Calculated properties

| Formula | Symmetry | Case | Method | Remark | Result |
|---|---|---|---|---|---|
| Ga1 Sb3 Sn1 Zn1 | Imm2, no. 44 | Sb_Sn⁰, 30-atom simulation cell | PBEsol | - | electronic density of states near the Fermi level (within about 0.4 eV) 0.139 states/eV per atom |
| I1 Te1 V1 | P2_1/m, no. 11 | 2D form, number of layers: 1 | rev-vdW-DF2 | - | highest spin magnetic moment among all atomic sites 1.975 μ_B |
| ordered CdS0.2Te0.8 | I-4m2, no. 119 | (100) surface, 9.0 Å thick film | HLE16 | - | valence band maximum below the vacuum level 6.7 eV |
| Hf1 Zn3 Zr12 | P4/mmm, no. 123 | Hf_Zr⁰ (site 1 of 5), vs. pure elements, 32 atoms/cell | PET-OMAD-S (machine-learned potential) | - | defect formation enthalpy ΔH_f 0.0 eV |
| Al1 As1 Ba2 Sn1 | P2_1/m, no. 11 | - | optB88-vdW | - | volume 36 A^3/atom |
| B2 ruthenium monosilicide | - | In_Si, 1/16 substitution | HSE06 | - | energy of substitution 2.1 eV |
| Ge1 S3 Si1 | P2_1/c, no. 14 | 2D form, 2-layer | HSE06 | - | calculated VBM–CBM gap 3.1 eV |
| ordered In0.75Al0.25P0.625As0.375 | P1, no. 1 | N_P (site 3 of 5), 1/10 substitution | r2SCAN+D3(BJ)-ATM | doubtful: it includes the strain energy of another functional's geometry | energy of substitution 1.1 eV |